Simulation summary

1. Zn3CuO (Pm-3m), on the lattice of Ni3CuO: PBEsol average distance from each atom to its closest neighbor 2.015 angstrom, ⟨d⟩ from the Zn site to its 2 NNs 1.861 angstrom
2. TiRh7 (Fm-3m), +2% biaxial strain in the (110) plane, other dimensions held: r2SCAN average distance from each atom to its closest neighbor 2.693 angstrom, distance from titanium to the closest atom in its first coordination shell 2.693 angstrom, d_max from Ti to its first coordination shell 2.747 angstrom
3. scandium sulfide Sc4S3 (Cmmm, orthorhombic), [010]–[100] shear strain: +1.12%: r2SCAN average distance from each atom to its closest neighbor 2.552 angstrom, distance from scandium to the closest atom in its first coordination shell 2.551 angstrom, d_max from Sc to its first coordination shell 2.575 angstrom
4. magnesium molybdenum nitride MgMoN2 (P6_3/mmc, hexagonal), +1% axial strain along [11-20] at fixed cross-section: HSE06 average distance from each atom to its closest neighbor 2.112 angstrom, distance from magnesium to the closest atom in its first coordination shell 2.147 angstrom, d_max from Mg to its first coordination shell 2.156 angstrom
5. ScPdSn2 intermetallic (P4/nmm, tetragonal), at the lattice parameters of GdPdSn2: PBEsol average distance from each atom to its closest neighbor 2.914 angstrom, ⟨d⟩ from the Sc site to its 12 NNs 3.186 angstrom
6. BaFeSbO6 (P312), on the lattice of BaRuSbO6: r2SCAN average distance from each atom to its closest neighbor 2.000 angstrom, ⟨d⟩ from the Fe site to its 6 NNs 1.891 angstrom
7. MgHgPb2As4 (I-4), on the lattice of MgHgSn2As4: r2SCAN average distance from each atom to its closest neighbor 2.598 angstrom, ⟨d⟩ from the Pb site to its 4 NNs 2.676 angstrom
8. Bi2Sb2SeTe5 (Cm, monoclinic), [100]–[010] shear strain: +3%: r2SCAN+D3(BJ) average distance from each atom to its closest neighbor 3.009 angstrom, distance from tellurium to the closest atom in its first coordination shell 2.974 angstrom, d_max from Te to its first coordination shell 3.240 angstrom
9. Ag2AuSn intermetallic (P3m1, trigonal), at the lattice parameters of Ag2CuSn: r2SCAN average distance from each atom to its closest neighbor 2.795 angstrom, ⟨d⟩ from the Au site to its 12 NNs 2.951 angstrom
10. manganese zinc gallium oxide MnZnGa4O8 (F-43m, cubic), under biaxial strain of +2% in the (111) plane, other dimensions fixed: r2SCAN average distance from each atom to its closest neighbor 2.017 angstrom, distance from zinc to the closest atom in its first coordination shell 2.006 angstrom, d_max from Zn to its first coordination shell 2.031 angstrom
11. Co7Ni intermetallic (I4/mmm, tetragonal), at the lattice parameters of Co7Ir: r2SCAN average distance from each atom to its closest neighbor 2.456 angstrom, ⟨d⟩ from the Ni site to its 14 NNs 2.637 angstrom
12. Nb5Ir7 intermetallic (Pmm2, orthorhombic), under biaxial strain of +3.6% in the (001) plane, other dimensions fixed: r2SCAN average distance from each atom to its closest neighbor 2.755 angstrom, distance from iridium to the closest atom in its first coordination shell 2.685 angstrom, d_max from Ir to its first coordination shell 3.047 angstrom
13. MgLa3Ru intermetallic (Pm-3m, cubic), under biaxial strain of +1% in the (001) plane, other dimensions fixed: r2SCAN average distance from each atom to its closest neighbor 3.009 angstrom, distance from magnesium to the closest atom in its first coordination shell 3.930 angstrom, d_max from Mg to its first coordination shell 3.949 angstrom
14. Y4Pd2ZnGa (R-3m), on the lattice of Y4Cu2ZnGa: r2SCAN average distance from each atom to its closest neighbor 3.040 angstrom, ⟨d⟩ from the Pd site to its 14 NNs 3.255 angstrom
15. half-Heusler ErNiSb (F-43m), +2% biaxial strain in the (110) plane, other dimensions held: PBEsol average distance from each atom to its closest neighbor 2.726 angstrom, distance from erbium to the closest atom in its first coordination shell 2.736 angstrom, d_max from Er to its first coordination shell 2.751 angstrom
16. SnS2 (Fd-3m), +2.4% shear strain between [001] and [110]: HSE06 average distance from each atom to its closest neighbor 2.561 angstrom, distance from sulfur to the closest atom in its first coordination shell 2.555 angstrom, d_max from S to its first coordination shell 2.576 angstrom